First-principles data

Q: What does r2SCAN give for CsV2SbO8 in P21/c?
A: The electron DOS mass is 5.75 mₑ, the m*_e along the lightest axis is 1.34 mₑ, the CB to CB+1 separation ΔE at the CBM k-point is 0.01 eV, the m*_DOS,h is 8.46 mₑ, the minimum eigenvalue of the hole effective-mass tensor is 2.45 mₑ and the energy separation to the next band at the valence band maximum is 0.02 eV.

Task: estimate the r2SCAN result for lutetium indium sulfide (LuInS2) in R-3m, No. 166.
Answer: electron DOS mass 1.85 mₑ, m*_e along the lightest axis 0.68 mₑ, heaviest principal electron mass 0.95 mₑ, CB to CB+1 separation ΔE at the CBM k-point 0.63 eV, m*_DOS,h 0.40 mₑ and minimum eigenvalue of the hole effective-mass tensor 0.16 mₑ

Q: What does r2SCAN+U give for CaNiO2 in Fd-3m?
A: The electron DOS mass is 4.86 mₑ, the smallest vertical gap to the next band up among states near the conduction band edge is 0.00 eV, the m*_e along the lightest axis is 2.62 mₑ, the heaviest principal electron mass is 2.62 mₑ, the CB to CB+1 separation ΔE at the CBM k-point is 0.02 eV and the m*_DOS,h is 7.62 mₑ.

Task: estimate the r2SCAN result for SrCa(TeO3)2 in P21/m, No. 11.
Answer: electron DOS mass 1.43 mₑ, m*_e along the lightest axis 0.83 mₑ, heaviest principal electron mass 3.16 mₑ, CB to CB+1 separation ΔE at the CBM k-point 0.65 eV, m*_DOS,h 1.96 mₑ and minimum eigenvalue of the hole effective-mass tensor 0.98 mₑ

Task: estimate the r2SCAN result for CaMnPH in P4/nmm, No. 129.
Answer: electron DOS mass 2.23 mₑ, m*_e along the lightest axis 1.49 mₑ, heaviest principal electron mass 1.57 mₑ, CB to CB+1 separation ΔE at the CBM k-point 0.00 eV, m*_DOS,h 1.70 mₑ and minimum eigenvalue of the hole effective-mass tensor 1.06 mₑ

Q: What does r2SCAN+rVV10 give for Mn3SeS2 in Imm2, No. 44?
A: The electron DOS mass is 3.61 mₑ, the m*_e along the lightest axis is 1.34 mₑ, the heaviest principal electron mass is 2.99 mₑ, the CB to CB+1 separation ΔE at the CBM k-point is 0.06 eV, the m*_DOS,h is 2.77 mₑ and the minimum eigenvalue of the hole effective-mass tensor is 0.61 mₑ.

Q: What does r2SCAN+rVV10 give for NaTlSb2S4 in C2, No. 5?
A: The electron DOS mass is 1.35 mₑ, the m*_e along the lightest axis is 0.44 mₑ, the heaviest principal electron mass is 2.60 mₑ, the CB to CB+1 separation ΔE at the CBM k-point is 0.37 eV, the m*_DOS,h is 0.41 mₑ and the minimum eigenvalue of the hole effective-mass tensor is 0.24 mₑ.

Q: What does r2SCAN give for sodium copper zirconium sulfide (NaCuZrS3) in Cmcm, No. 63?
A: The electron DOS mass is 1.64 mₑ, the m*_e along the lightest axis is 0.31 mₑ, the heaviest principal electron mass is 6.07 mₑ, the CB to CB+1 separation ΔE at the CBM k-point is 0.13 eV, the m*_DOS,h is 1.69 mₑ and the minimum eigenvalue of the hole effective-mass tensor is 0.30 mₑ.

Q: What does r2SCAN+rVV10 give for RhTeCl in C2/m, No. 12?
A: The electron DOS mass is 0.90 mₑ, the m*_e along the lightest axis is 0.35 mₑ, the heaviest principal electron mass is 0.79 mₑ, the CB to CB+1 separation ΔE at the CBM k-point is 1.32 eV, the m*_DOS,h is 3.56 mₑ and the minimum eigenvalue of the hole effective-mass tensor is 0.87 mₑ.

Task: estimate the r2SCAN result for PbSb2O6-type CaSb2O6 in P-31m, No. 162.
Answer: electron DOS mass 0.42 mₑ, m*_e along the lightest axis 0.38 mₑ, heaviest principal electron mass 0.55 mₑ, CB to CB+1 separation ΔE at the CBM k-point 3.04 eV, m*_DOS,h 7.63 mₑ and minimum eigenvalue of the hole effective-mass tensor 2.46 mₑ

Task: estimate the r2SCAN result for thallium tantalum fluoride (TlTaF6) in R-3, No. 148.
Answer: electron DOS mass 14.10 mₑ, m*_e along the lightest axis 6.61 mₑ, heaviest principal electron mass 12.28 mₑ, CB to CB+1 separation ΔE at the CBM k-point 0.15 eV, m*_DOS,h 1.67 mₑ and minimum eigenvalue of the hole effective-mass tensor 1.77 mₑ